## trigonal CaHfRuO<sub>6</sub> (P-31c)
DFT-r2SCAN results
volume: 13.1 Å³/atom

## Sr2PdAu7 (P-4m2)
DFT-r2SCAN results
volume: 22.0 Å³/atom

## tetragonal ordered CuGe<sub>0.5</sub>Si<sub>0.5</sub>As<sub>2</sub> (I-4)
DFT-r2SCAN results
volume: 20.8 Å³/atom

## monoclinic C<sub>14</sub>H<sub>14</sub>ClN<sub>3</sub>O<sub>2</sub> (P2<sub>1</sub>)
r2SCAN+rVV10 results
volume: 9.6 Å³/atom

## Na2PdSnF8 (P-1)
DFT-r2SCAN results
volume: 14.2 Å³/atom

## Y2RhIr (P4/mmm)
DFT-r2SCAN results
volume: 19.9 Å³/atom

## rhombohedral Rb<sub>2</sub>LiRhF<sub>6</sub> (R-3m)
DFT-r2SCAN results
volume: 14.4 Å³/atom

## tetragonal La<sub>2</sub>Ni<sub>4</sub>AlSn<sub>3</sub> (P-4m2)
DFT-r2SCAN results
volume: 19.7 Å³/atom